1. CCOH(ads) on Rh(211): r²SCAN+rVV10//rev-vdW-DF2 (remark: the same calculation in rev-vdW-DF2 missed its lab check; the slab's lower magnetic state isn't used) formation energy (against CH4(g), H2O(g) and H2(g)) 2.21 eV
2. ring-closed CCHCHCHCHCH adsorbed on the silicon-terminated (110) face of Mo₃Si: optB88-vdW//rev-vdW-DF2 (remark: the same calculation in rev-vdW-DF2 missed its lab check) formation energy (against CH4(g) and H2(g)) 6.07 eV
3. Mo(cyclo[C(CHCH3)CHCHCHCHCH])(PhEt) adsorbed on Mo(110) precovered with 4.6 CN per nm², 1.75 nm² cell, PhEt: ethylbenzene: r²SCAN+rVV10//rev-vdW-DF2 (remark: the same calculation in rev-vdW-DF2 missed its lab check on clean surfaces) formation energy (against Mo(s), CH4(g) and H2(g)) 16.53 eV
4. CH adsorbed on Ir(111) precovered with 5.8 O per nm², 1.03 nm² cell: rev-vdW-DF2 (remark: this method missed its lab check on clean surfaces) formation energy (against CH4(g) and H2(g)) 0.87 eV, change in adsorption energy from the clean surface (positive if weaker) 0.46 eV
5. surface-bound CH₂C on silicon-terminated NbSi₂(101̄2): optB88-vdW//rev-vdW-DF2 (remark: the same calculation in rev-vdW-DF2 missed its lab check) formation energy (against CH4(g) and H2(g)) 1.83 eV
6. CNH₂(ads) on Ru(101̄1): r²SCAN+rVV10//rev-vdW-DF2 (remark: the same calculation in rev-vdW-DF2 missed its lab check) formation energy (against CH4(g), NH3(g) and H2(g)) 0.31 eV
7. amorphous indium gallium zinc oxide (In:Ga:Zn = 2:2:1 in atomic ratio) with interstitial fluorine, fluoride site at q = -1, bond lengths F–Ga 2.15 and 2.25 Å, F–In 2.27 Å, EF at the CBM, relative to ½F₂: HSE06 (relaxed in HSE06) (remark: a learned potential made the glass; not checked against measurements; one site in one model) formation energy (charge -1) -2.89 eV
8. Cu(P(CH3)3) adsorbed on Al-terminated θ-CuAl2(001): optB88-vdW//rev-vdW-DF2 (remark: the same calculation in rev-vdW-DF2 missed its lab check) formation energy (against Cu(s), CH4(g), PH3(g) and H2(g)) 0.03 eV